Computed values

- Cu12Al13Ge3O31(OH) (Pm): r²SCAN+U+rVV10 net moment 0.00 μB/atom
- Ba4Ta2S9 (C2/c): DFT (r2SCAN) net moment 0.00 μB/atom
- MgPa2O6 (P-31m): DFT (r2SCAN) net moment 0.00 μB/atom
- perovskite SmScO3: DFT (r2SCAN) (remark: 4f moments left out) net moment 0.00 μB/atom
- MgHf2O5 (Cmcm): DFT (r2SCAN) net moment 0.00 μB/atom
- TmRhGa (Pnma): DFT (r2SCAN) (remark: 4f moments left out) net moment 0.00 μB/atom
- K4LiIrSn9 (I4mm): DFT-PBEsol net moment 0.00 μB/atom
- Mg2Sn7Te10 (P4/mmm): r²SCAN+rVV10 net moment 0.00 μB/atom